Calculated properties

## ZrHf (P-6m2, #187), (11-20) facet, 9.6 Å thick film
PET-OMat-S (machine-learned potential) results
surface energy: 1.75 J/m2

## W3Nb (Cmmm, #65), (010) facet, 9.0 Å thick film
PBEsol results
surface energy: 3.32 J/m2

## aluminium (Fm-3m, #225), (111) facet, 7.0 Å thick film
PBEsol results
surface energy: 0.95 J/m2
observed: Al (fcc, Fm-3m): mean surface energy 1.169 J/m² (polycrystal, ultrasonic measurement)

## HfTi2CN2 (Imm2, #44), (010) facet, 8.7 Å thick film
PET-OMat-S (machine-learned potential) results
surface energy: 1.25 J/m2